Simulation summary

compound, method, remark, result
the gas-phase reaction [La(NCO)3]2 → 2 La(NCO)3, r²SCAN-D4//PBE0-D3(BJ), not checked against measurements; the dimer is a loose pair, enthalpy of dissociation at 298 K 254.4 kJ mol⁻¹
the gas-phase reaction Nb2(CH3O)10 → 2 Nb(CH3O)5, ωB97M-V//PBE0-D3(BJ), not checked against measurements, ΔH_diss(298 K) 149.2 kJ mol⁻¹
gas-phase reaction [GaMe2(OiPr)]2 → 2 GaMe2(OiPr), ωB97M-V//PBE0-D3(BJ), not checked against measurements, enthalpy of dissociation at 298 K 195.3 kJ mol⁻¹; Gibbs free energy of reaction at 298 K and 1 bar 127 kJ mol⁻¹; Gibbs free energy of reaction at 500 K and 1 bar 81 kJ mol⁻¹; Gibbs free energy of reaction at 700 K and 1 bar 37 kJ mol⁻¹
gas-phase reaction [BiCl3]2 → 2 BiCl3, ωB97M-V//PBE0-D3(BJ), not checked against measurements, enthalpy of dissociation at 298 K 48.5 kJ mol⁻¹; Gibbs free energy of reaction at 298 K and 1 bar 3 kJ mol⁻¹; Gibbs free energy of reaction at 500 K and 1 bar -33 kJ mol⁻¹; Gibbs free energy of reaction at 700 K and 1 bar -69 kJ mol⁻¹